DFT (r2SCAN) gives the half-Heusler PbAuHo(1 1 1) surface an E_surf of 1.18 J/m2.